First-principles data

Formula & Space group & Theory & Remark & Result \\
\hline
Al₂CoSi & P6₃/mmc & r2SCAN & without LO-TO splitting & maximum zone-center phonon frequency (no LO-TO splitting) 423 cm-1 \\
Ti3Ir2NiAl3 & P-62m & PBEsol & - & average volume per atom 14.5 A^3/atom \\